Computed values

r²SCAN+rVV10 run on orthorhombic ordered InP0.5As0.5 [Pca21] finished: average volume per atom = 24.4 Å3/atom
HSE06+D3(BJ) run on monoclinic TiZr2TaSe8 [C2/m], As substituting for Se (site 1 of 4), 1 out of 16 finished: DOS near E_F (about ±0.4 eV) = 0.225 states/eV per atom
PBEsol run on cubic CaCuBi [F-43m] finished: lowest Γ-point phonon frequency excluding acoustic modes (imaginary reported as negative) = 128.0 cm^-1
r2SCAN run on trigonal ordered GaP0.25As0.75 [P3m1], neutral P-on-Ga antisite defect (site 6 of 8), 48-site supercell finished: cell spin magnetic moment = 0.000 μB, maximum spin magnetic moment on a single atom = 0.000 μB
HSE06 run on orthorhombic Fr2MgS2 [Ibam] finished: formation energy per atom = -1.32 eV/atom
r2SCAN run on cubic CrRh3 [Pm-3m], Ga substituting for Rh, 1 out of 24 (remark: doubtful) finished: DOS near E_F (about ±0.4 eV) = 0.980 states/eV per atom, spin polarization around the Fermi energy = 24.10 %, maximum spin magnetic moment on a single atom = 2.840 μB
r2SCAN run on SnGe4S3Te2 [R3m], (11-20) surface, 6.0 Å film finished: electron affinity = 4.14 eV
r2SCAN run on trigonal HgPo [P3121], Cu substituting for Hg, 1 out of 12 finished: length of lattice vector a = 4.687 Å, lattice constant c = 10.44 Å, mean distance between the dopant and its 4 nearest neighbours = 2.715 Å, relative change in volume per atom = -3.903 %
r2SCAN run on CdS [P42/mnm], (110) surface, 12.5 Å film finished: surface energy σ = 1.16 J/m²
HSEsol run on tetragonal Pd2CuSn [P4/mmm] finished: DOS near E_F (about ±0.4 eV) = 0.392 states/eV per atom
GAM run on tetragonal Cu2AlBSe4 [I-4], Pb substituting for B, 1 out of 4 finished: energy of substitution = 0.45 eV
r2SCAN run on tetragonal Hf4MoPd [P4/mmm] finished: length of lattice vector a = 3.345 Å, lattice constant c = 10.32 Å
TASK run on InGaSTe, 2D sheet (remark: doubtful) finished: electron affinity = 4.23 eV
HISS run on rhombohedral ThOHCl [R-3m], 2D sheet, 3-layer-thick film finished: electron affinity = 3.12 eV
r2SCAN run on BaSrZr2As4O16 [C2/m] finished: average volume per atom = 15.5 Å3/atom
PET-OMat-S+D3(BJ) (machine-learned potential) run on MgI2 [R-3m], sheet, 1 layer finished: cleavage energy = 0.21 J/m²